First-principles data

| compound | space group | functional | modulus of rigidity [GPa] | E-modulus [GPa] | ν | calculated density [g/cm3] | bulk modulus B [GPa] | Ranganathan–Ostoja-Starzewski anisotropy index |
|---|---|---|---|---|---|---|---|---|
| monoclinic C5H6S4 | C2/c | r2SCAN+rVV10 | 4.5 | 11.8 | 0.32 | 1.67 | 10.7 | 4.0 |
| orthorhombic SrLaGa | Cmcm | r2SCAN meta-GGA | 15.9 | 38.8 | 0.22 | 4.41 | 22.7 | 0.52 |
| orthorhombic RbNb4Br11 | Pmma | r2SCAN+rVV10 | 16.8 | 42.4 | 0.26 | 5.21 | 27.0 | 2.1 |
| MnSc2CrO6 | P21/c | r2SCAN+U | 91.9 | 236 | 0.28 | 4.72 | 167 | 0.68 |
| Ba3Pt2Sb3 | Cmcm | r2SCAN+rVV10 | 25.2 | 64.8 | 0.29 | 7.77 | 49.9 | 0.36 |
| orthorhombic Zr4AlN2 | Cmcm | r2SCAN meta-GGA | 99.2 | 249 | 0.25 | 6.29 | 168 | 0.30 |
| triclinic Sr4CoMn2O9 | P1 | r2SCAN+U | 64.6 | 164 | 0.27 | 5.33 | 118 | 0.33 |
| Y2ZrIr4Ge3 | P-4m2 | r2SCAN meta-GGA | 50.3 | 137 | 0.36 | 11.3 | 167 | 0.79 |
| triclinic La3Y13O24 | P1 | r2SCAN meta-GGA | 59.0 | 155 | 0.32 | 5.22 | 141 | 0.12 |
| tetragonal MgZr4Pd | P4/mmm | r2SCAN meta-GGA | 30.6 | 81.8 | 0.33 | 6.36 | 72.7 | 8.5 |
| W3B | Cmcm | r2SCAN meta-GGA | 138 | 364 | 0.32 | 17.6 | 333 | 0.54 |
| hexagonal Mo4InAlC2 | P-6m2 | r2SCAN meta-GGA | 108 | 272 | 0.27 | 8.22 | 193 | 0.09 |